Calculated properties

Compound; Case; Theory; Remark; Result
amorphous SiO2 with 4.1×10¹⁴ OH/cm²; "tetrakis(dimethylamido)hafnium adsorbed on a full inhibitor layer of benzotriazole (bound by benzotriazole + OH* → C6H4N3* + H2O; 2.1 per nm²), 1.45 nm² supercell, gas pressure 10 Pa"; transition-state theory on HSE06-D3(BJ)//r2SCAN+rVV10; "not checked against measurements; one patch of a glass that a learned potential made; the slab has a lower form; with estimated vibrations"; log10 of the equilibrium site occupancy (fraction of sites) by the intact molecule at 250 °C, neglecting reactions -7.0
SiHOC(CH3)(CHC(CH3)(O))(a) → SiOC(CH3)(CHC(CH3)(O))(a) + H(a) on ruthenium(0001); -; harmonic transition-state theory on optB88-vdW//rev-vdW-DF2; the same calculation in rev-vdW-DF2 missed its lab check on barriers; "log10 k_fwd (s⁻¹) at 200 °C 11.1; log10 k_fwd (s⁻¹) at 300 °C 11.5; log10 k_fwd (s⁻¹) at 400 °C 11.8; log10 of the reverse rate coefficient in s⁻¹ per surface site at 300 °C, for unit coverages of the reacting species 10.4"
amorphous InGaZnO4; "O atom (bonded to 2 In and 1 Ga; 2.80 Å from the defect) at an O vacancy holding one H (charge -1; as H on metal; the missing O was bonded to 2 Ga and 1 Zn; nearest metals In at 2.0 Å, In at 2.1 Å, In at 2.4 Å, Ga at 2.8 Å and Ga at 3.5 Å)"; LAK on r2SCAN geometries; "such values missed their lab check; a learned potential made the glass; it may ionize in a larger cell; metals trap two of the electrons, and in HSE06 such forms are almost never as stable as charge +1"; ¹⁷O C_Q 5.31 MHz
amorphous In2O3; "O atom (bonded to 4 In; to 3 In without the defect; 3.41 Å from the defect) at interstitial H (charge +1; as a hydroxyl; nearest metals In at 2.6 Å, In at 2.8 Å, In at 2.9 Å, In at 3.2 Å and In at 3.3 Å)"; HSE06 on r2SCAN geometries; "such values missed their lab check; a learned potential made the glass; the sign means little, as η is near 1"; ¹⁷O C_Q 3.13 MHz
amorphous HfO2 with 6.7×10¹⁴ OH/cm²; pyrrole adsorbed, 1.19 nm² supercell, gas pressure 10 Pa; transition-state theory on optB88-vdW//r2SCAN+rVV10; "not checked against measurements; one patch of a glass that a learned potential made"; log10 of the equilibrium site occupancy (fraction of sites) by the intact molecule at 250 °C, neglecting reactions -4.8
P at the Σ13 (431) symmetric tilt boundary with a [-111] tilt axis in bcc molybdenum; replacing Mo, 0.99 solute atoms per nm²; LAK + Landauer transport; "the same calculation in r2SCAN missed its lab check on pure metals' clean boundaries; may not be converged"; "solute-induced increase in specific grain boundary resistance 0.085 fΩ m²; area-normalized resistance 0.948 fΩ m²; R̄ 51.9 %; ballistic Landauer conductance per unit area 0.5481 ×10¹⁵ S/m²"
amorphous Si3N4 with 4.3 NH2 and 4.3 NH per nm²; "reaction N-H* + MoOF4 → N-MoOF3* + HF at a full inhibitor layer of acetic acid (bound by AcOH + NH2* → C2H3O2* + NH3; 4.3 per nm²), less one molecule per cell,, 1.16 nm² cell, gas at 10 Pa"; transition-state theory on rev-vdW-DF2//r2SCAN+rVV10; "not checked against measurements; its edge-sharing tetrahedra may be unusually reactive; one patch of a glass that a learned potential made; the slab has a lower form; with estimated vibrations"; "Arrhenius activation energy of the reaction from the adsorbed state at 400 °C 1.15 eV; log10 of the surface reaction rate constant relative to the adsorbed state, k in s⁻¹, T = 400 °C 4.6; log10(k_rev/s⁻¹) at 400 °C 7.0; activation energy from the local Arrhenius slope for gaseous product desorption at 400 °C 0.41 eV; 400 °C desorption rate constant of the gaseous product, as log10(k/s⁻¹) 11.1; log10 of the reaction probability at 400 °C -4.7"
otherwise H-covered Si(001)-2×1; band of the antisymmetric B-H stretch of BH2 bonded to Ge and Si (one mode per cell) at the reacting site after the step BH3(g) → BH2* + H* (at the two atoms of one dimer (bare Si and bare Ge)), 2.4 nm² cell; rev-vdW-DF2; "not checked against measurements; the product may have lower forms"; infrared band strength per cell for out-of-plane polarisation 0.0 km/mol
Si42C10O64 model of amorphous silicon oxycarbide containing 9 at.% carbon and no hydrogen; one HCl molecule, site of lowest insertion energy in one supercell, nearest atom of the unperturbed glass 2.96 Å from its center, tightest contact H–O 1.70 Å, thermal motion neglected; r2SCAN+rVV10; "the glass is a bond-switching model; for the intact gas, which may also react with the glass"; "highest harmonic eigenfrequency of the guest with the glass immobilised 2450 cm-1; 2nd highest guest harmonic frequency in the frozen-host approximation 630 cm-1; 3rd highest guest harmonic frequency in the frozen-host approximation 500 cm-1; ω_harm of the guest (4th highest mode, fixed host) 130 cm-1; ω_harm of the guest (5th highest mode, fixed host) 50 cm-1; ω_harm of the guest (6th highest mode, fixed host) 50 cm-1"
amorphous multicomponent oxide with In, Ga and Zn cations in a mole ratio of 1:3:2; "Zn atom (bonded to 5 O; to 4 O without the defect; 2.46 Å from the defect) at interstitial H (charge +1; as a hydroxyl; nearest metals Zn at 2.4 Å, In at 2.4 Å, Zn at 2.5 Å, Zn at 2.7 Å and Zn at 2.7 Å)"; r2SCAN; "not checked against measurements; a learned potential made the glass; without the cell's charged background, about 0.2 eV higher per unit of positive charge; with the core hole its sign may differ"; "ΔEB(Zn 1s, initial state) with respect to the pristine-film Zn average -0.15 eV; initial-state chemical shift of the Zn 1s XPS binding energy from the same atom's defect-free value 0.21 eV"
calcium- and zirconium-codoped wurtzite GaN, with 4.17% and 4.17% of cation sites occupied, respectively; zero stress, one Ga44Ca2Zr2N48 special quasirandom structure (SQS); r2SCAN; not checked against measurements; "a 3.228 Å; lattice parameter c 5.215 Å"
CHCHO/Rh(111) adsorption system; -; rev-vdW-DF2; -; "net charge of the adsorbed species by Bader analysis -0.44 e; ΔΦ (after minus before adsorption) at one adsorbate per 1.01 nm² -0.42 eV; highest unscaled harmonic adsorbate frequency ω_max 2939 cm-1"
bare C54-TiSi2(001); "MoCl5 adsorbed on a full inhibitor layer of (dimethylamino)trimethylsilane (bound by SiMe3(NMe2) → SiC3H9* + C2H6N*; 1.3 per nm²), 1.57 nm² cell, gas at 10 Pa"; transition-state theory on optB88-vdW//r2SCAN+rVV10; "not checked against measurements; the slab has a lower form; with estimated vibrations"; log10 of the equilibrium site occupancy (fraction of sites) by the intact molecule at 400 °C, neglecting reactions 0.0